First-principles data

formula  symmetry  case  theory  result
Ni2AuCd intermetallic  P4/mmm, #123  ε_[100] = -1%, uniaxial  DFT-LDA  density of states within about 0.2 eV of the Fermi level 0.820 states/eV per atom; mean Fermi velocity 3.271 10⁵ m/s; energy relative to the unstrained cell 0.342 meV/atom; uniaxial stress, positive in tension -0.510 GPa
LaPt4Al3  R-3m  +2.25% biaxial strain in the (11-20) plane  r²SCAN-L  density of states within about 0.2 eV of the Fermi level 0.265 states/eV per atom
tungsten dioxide  Fm-3m, #225  external pressure of 10 GPa  DFT (PBEsol)  density of states within about 0.2 eV of the Fermi level 1.348 states/eV per atom; mean Fermi velocity 2.183 10⁵ m/s; shear modulus (Hill average) 32.09 GPa; Young's modulus (Hill average) 93.59 GPa; elastic constant C11 378.6 GPa; elastic constant C12 369.0 GPa
MgY2Al  Fm-3m  -  r2SCAN meta-GGA  density of states within about 0.2 eV of the Fermi level 0.531 states/eV per atom; mean Fermi velocity 4.023 10⁵ m/s; Drude plasma energy (mean over directions) 3.058 eV; resistivity times mean free path, ρλ (mean over directions) 21.74 10⁻¹⁶ Ω m²